Computed values

crystal, space group, case, theory, local spin population from Voronoi analysis [electrons]
quartz (silica), "P3_221, no. 154", "carbon–hafnium complex (C_Si–Hf_Si), charge +1, spin 1/2, about C1 symmetry, nucleus: Hf with 4 O at 1.89 to 2.04 Å, part of the defect, 2.94 Å from the atom with the most spin", PBEsol on HSE06 geometries, -0.002